Computed values

GaSnO2 (space group R-3m), (01-12) surface by r²SCAN -> γ_surf 0.49 J m-2
Mo2(PO4)3(110) surface (space group P1) by r²SCAN+U -> γ_surf 0.87 J m-2
AlTa11N12(21-31) surface (space group R32) by LDA -> γ_surf 3.06 J m-2
Hg2ZnS3(100) surface (space group Cmc2_1) by r²SCAN -> γ_surf 0.23 J m-2
W2AlSi3 (space group P4mm), (102) surface by r²SCAN -> γ_surf 2.41 J m-2
Na4Ni5O10 (space group P-1), (10-3) surface by r²SCAN+U -> γ_surf 0.73 J m-2
La17Sc6MoO36(001) surface (space group P1) by r²SCAN -> γ_surf 0.97 J m-2
Nb2FeCo3 (space group P63/mmc), (21-30) surface by r²SCAN -> γ_surf 2.76 J m-2
Mn2Pd6Cu(001) surface (space group P4_2/mnm) by r²SCAN -> γ_surf 1.70 J m-2
K3ScV2O8(0001) surface (space group P-3m1) by r²SCAN -> γ_surf 0.41 J m-2
Bi7RhBr8(11-1) surface (space group P2_1/c) by r²SCAN+rVV10 -> γ_surf 0.19 J m-2
Mn2CoGa(112) surface (space group Imm2) by r²SCAN -> γ_surf 1.76 J m-2